DFT results

According to Meep, on r2SCAN, La₂NiOs₃ (space group R3̄m, #166) has an extinction ratio of the wire grid at 248 nm of 29.6 dB and a WGP transmittance at 248 nm of 51 %.

According to r2SCAN+rVV10, TlAgBi2Te4 (space group R-3m) has a B_0 of 42 GPa.

At the r²SCAN level, Sc₅Ta₂B₁₂ (space group Immm, #71) (remark: the magnetic order is undecided) shows a maximum local moment m_max of 0.25 Bohr magnetons, a saturation magnetization of 0.00 T, an absolute value of the spin polarization at E_F of 0.00 % and a magnetic energy difference ΔE = E_other − E_FM (lowest-energy other order) of -1 meV per magnetic atom.

According to GGA-PBEsol, Fe3AlTe2 (space group P63/mmc) has a crystal density of 6.68 g/cc, a ΔE vs. competing phases of 86 meV atom⁻¹ and a DOS(E_F) of 0.40 per eV per atom.

According to r²SCAN, orthorhombic IrSi has a DOS(E_F) of 0.349 per eV per atom.

At the r2SCAN+rVV10 level, Ho₃AsSeS (space group C2/m, #12) shows a lowest of the three principal plasma energies of 4.59 eV, a second-highest principal plasma energy divided by the highest of 0.98, a solar absorptivity of a planar surface of 40 %, a light transmittance τ_v of a layer of thickness 10 nm under daylight illumination of 86 %, a localized surface plasmon resonance quality factor −ε_1/ε_2 at 633 nm of 1.22 and a spectral reflectance at 633 nm of 52 %.

According to r2SCAN+rVV10, Tm₅S₇ (3 1 1̄) (space group C2/m, #12) has a work function of 2.90 eV.

According to HSE, K₂BaMo₂O₈ (space group R3̄m, #166) has a calculated E_g (direct) of 6.12 eV.

At the r²SCAN level, Mg₃B₄O (space group R3̄m, #166) shows a mean atomic volume of 9.5 Å^3/atom.

At the r²SCAN level, HfTi₂O₆ (space group P4₂/mnm, #136) shows an enthalpy of formation of -3.44 eV/atom.

According to HSE, HfVB₄ (space group Pbam, #55) has a calculated bandgap of 0.00 eV.

At the r2SCAN+rVV10 level, FeGaN₂ (space group I4̄2d, #122) shows a modulus of rigidity (G) of 79 GPa and a Young's modulus of 208 GPa.